Computed values

PET-MAD-S 1.6 (machine-learned potential) gives NbWO₄ (space group #65) (+1.5% equibiaxial strain in (001)) a softest optical mode frequency at q = 0 (negative if unstable) of 143.2 cm^-1.